Simulation summary

r²SCAN+rVV10 run on YbCa₂AsCl₃ (P4/mmm) finished: n(Yb 5d) per atom summed over filled states = 1.3, n(Yb 4f) per atom summed over filled states = 13.9, occupied Yb 4f band centre relative to the VBM = -0.13 eV, n(As 4s) per atom summed over filled states = 1.6, occupied As 4s band centre relative to the VBM = -11.04 eV, n(As 4p) per atom summed over filled states = 4.7